compound & symmetry & system & theory & result \\
\hline
ZrNb$_{2}$N (100) & P4/nmm, tetragonal & 9.8 Å slab & HISS & WF 3.30 eV \\
BaZn$_{2}$Bi$_{2}$ & I4/mmm, tetragonal & neutral $\mathrm{v_{Bi}}$, 25-atom simulation cell & AM05 & density of states N(E) averaged over approximately E$_{F}$ ± 0.4 eV 0.280 states/eV per atom \\
SrHfCu$_{4}$Al$_{2}$ & P$\bar{6}$m2, hexagonal & neutral $\mathrm{Hf_{Cu}}$ (11-fold site), 32-atom simulation cell & HISS & density of states N(E) averaged over approximately E$_{F}$ ± 0.4 eV 0.405 states/eV per atom \\
Ba$_{2}$VPO$_{7}$ & Cm, monoclinic & neutral $\mathrm{H_{i}}$, 33-atom simulation cell & HSE06 & largest host-atom relaxation distance 0.432 Å \\